{"formula": "NiCN2", "sg": "Cmcm", "xc": "DFT-LDA", "remark": "doubtful: it includes the strain energy of another functional's geometry", "ΔEf [eV/atom]": 0.08}